Computed values

crystal, symmetry, theory, result
I6 Li2 Pu1, "P-31m, trigonal", r²SCAN+rVV10, mean electron effective mass 10.00 electron masses
Ir1 Nb8, "I4/mmm, tetragonal", r²SCAN, states at the Fermi level per eV per atom of its element (Nb 4d) 0.70; states at the Fermi level per eV per atom of its element (Ir 5d) 0.31
C26H29HgNO3, P1, r²SCAN+rVV10, hole mass (along a) 5.7 m_e
Ca6 Co3 O12 Sc1, "C2, monoclinic", r²SCAN+U, gap slope with pressure -2.6 meV/GPa; calculated gap slope with log volume 0.37 eV; calculated least direct gap slope with log volume 0.40 eV; log moment slope with log volume 0.16; hydrostatic bulk modulus 142 GPa
Mn1 Rb1 Se2, "I-4m2, tetragonal", r²SCAN+rVV10, volume 27.7 Å³ per atom
Mg1 Sn1 Zn1 Zr1, "Pmmm, orthorhombic", r²SCAN, formation energy -0.34 eV per atom
Ag4 Y5 Zn1, "P4/mmm, tetragonal", r²SCAN, mean Bader charge (Y) 1.57 e; mean Bader charge (Ag) -1.59 e; mean Bader charge (Zn) -1.49 e
B1 S3 Te4 Y8, "R-3m, rhombohedral", r²SCAN+rVV10, permittivity at 633 nm (ε1) 1.1; permittivity at 633 nm (ε2) 9.6
Mn1 Rb1 S2, "Fddd, orthorhombic", r²SCAN+rVV10, nearest neighbours (Mn–S) 2.18 Å; nearest neighbours (Rb–S) 3.40 Å
Ac1 F8 In1 Na2, "P2/m, monoclinic", r²SCAN, calculated least direct gap with spin-orbit coupling 5.44 eV
Al1 Co3, "Pmmn, orthorhombic", r²SCAN, nearest neighbours (Co–Co) 2.42 Å; nearest neighbours (Co–Al) 2.46 Å
Dy3 Li4 S8 Sc1, "R-3m, rhombohedral", r²SCAN, electron mass (in the ab plane) 0.56 m_e; electron mass (along c) 0.85 m_e
Fe2 O9 Te3, "Pnma, orthorhombic", r²SCAN+U, elastic constant (C11) 93.1 GPa; elastic constant (C12) 14.8 GPa; elastic constant (C13) 10.9 GPa; elastic constant (C22) 140 GPa; elastic constant (C23) 18.7 GPa; elastic constant (C33) 97.6 GPa
CrCoP, Pnma, r²SCAN, net magnetic moment 0.47 μB per atom
Ba3 P4 Sn2, "P2_1/c, monoclinic", r²SCAN+rVV10, electron mass (at 10° from [10−1]) 0.43 m_e; electron mass (at 11° from [101]) 0.70 m_e; electron mass (along b) 2.4 m_e
CuCoP2O7, P1, r²SCAN+U, elastic constant (C45) 0.9 GPa; elastic constant (C46) -0.9 GPa; elastic constant (C56) 2.7 GPa
Au1 Mn3 Pt12, "P4/mmm, tetragonal", r²SCAN, nearest neighbours (Mn–Pt) 2.74 Å; nearest neighbours (Pt–Pt) 2.76 Å; nearest neighbours (Pt–Au) 2.77 Å
C20H22Cl2CuN2O2, "P-1, triclinic", r²SCAN+rVV10, electron mass (along [1−11]) 5.0 m_e
Pd1 Pt14 Ru1, "P4/mmm, tetragonal", r²SCAN, states at the Fermi level per eV per atom of its element (Ru 4d) 1.39; states at the Fermi level per eV per atom of its element (Pd 4d) 1.44; states at the Fermi level per eV per atom of its element (Pt 5d) 1.49
Ga1 Pd1 Rh1, "I4mm, tetragonal", r²SCAN, states at the Fermi level 0.50 per eV per atom
rock-salt RbI, -, r²SCAN+rVV10, nearest neighbours (Rb–I) 3.65 Å
Fe3F8·2H2O, "P-1, triclinic", r²SCAN+U, hole mass (at 30° from the normal to the ab plane) 14 m_e
Rh1 Sr1 Zn3, "P4/nmm, tetragonal", r²SCAN, reflectance (450 nm) 50 %; reflectance (550 nm) 61 %; reflectance (633 nm) 60 %; reflectance (650 nm) 60 %
In2 Na2 Se6 Sn1, "C2/m, monoclinic", r²SCAN+rVV10, quadrupole coupling size (In) 31.5 MHz; highest NQR line (In) 5.26 MHz; field gradient Vzz (Sn) -5.07 ×10²¹ V/m²; field gradient's asymmetry (Sn) 0.03